Simulation summary

Q: What does r2SCAN give for Cu1 Li1 O6 P2 in No. 15?
A: The density is 3.46 g/cm³, the energy above competing phases is 67 meV/atom and the cohesive energy is 4.99 eV/atom.

Q: What does r2SCAN+rVV10 give for the (100) surface of Na3As in Fm-3m?
A: The surface energy is 0.46 J/m².

Task: estimate the r2SCAN result for LiNbPd16Zn8Al6 in Fm-3m.
Answer: formation energy -0.67 eV per atom

Task: estimate the r2SCAN result for NbO2 (niobium dioxide) in No. 14.
Answer: formation energy -2.79 eV per atom
Experiment gives NbO2 (I41/a) a formation enthalpy of -796.2 kJ/mol (298 K).

Q: What does r2SCAN give for Sc5AsS6 in P-1?
A: The density is 3.20 g/cm³ and the cohesive energy is 5.46 eV/atom.

Q: What does r2SCAN give for Zr6Pb3C4 in P-6m2?
A: The bulk modulus is 112 GPa.

Q: What does r2SCAN give for Cd3 Nb4 P6 S6 Ta5 in No. 189?
A: The density is 7.58 g/cm³, the cohesive energy is 5.46 eV/atom and the states at Fermi level is 0.203 per eV per atom.

Q: What does r2SCAN+rVV10 give for the (111) surface of IrPtB in Pnma?
A: The surface energy is 2.08 J/m².

Q: What does r2SCAN+rVV10 give for the beta-KBiSe2 (10-14) surface?
A: The semilocal ionisation energy is 4.89 eV and the semilocal electron affinity is 3.41 eV.

Q: What does HSE06 give for B1 Be8 Cl3 F16 in No. 25?
A: The theoretical band gap is 6.39 eV.

Q: What does HSE06 give for Fe3 La7 Mg1 Mn4 O24 in No. 146?
A: The formation energy is -2.66 eV per atom.

Task: estimate the HSE06 result for MgAs2O6 in Pbcn.
Answer: theoretical band gap 5.22 eV